| crystal | system | method | remark | result |
|---|---|---|---|---|
| clean Ru(0001) | reaction [S]* + Ru(EtCp)2 → EtCp* + [S]Ru(EtCp) (Ru(EtCp)2 = bis(ethylcyclopentadienyl)ruthenium) at a full inhibitor layer of benzenethiol (bound by PhSH → C6H5* + S* + ½ H2; 1.9 per nm²), 1.57 nm² supercell | r2SCAN+rVV10 | not checked against measurements; the separated products may be too high | reaction energy to the fully separated products, referenced to the separated reactants 4.82 eV |
| In-Ga-Zn oxide (amorphous, 1:3:6 metal atomic ratio) | O atom (of a hydroxyl; neighbours Zn at 1.92 Å (which has 3 O), Zn at 2.04 Å (5 O); H at 0.990 Å; 0.99 Å from the defect) at an O vacancy holding two H (charge +2; as one H on metal and a hydroxyl; the missing O was bonded to 1 In, 1 Ga and 2 Zn; nearest metals Ga at 1.9 Å, Zn at 2.0 Å, Zn at 2.2 Å, In at 3.1 Å and Ga at 3.5 Å) | LAK on r2SCAN geometries | such values missed their lab check; a learned potential made the glass; the sign means little, as η is near 1 | ¹⁷O C_Q -4.61 MHz; quadrupole asymmetry parameter η 0.77 |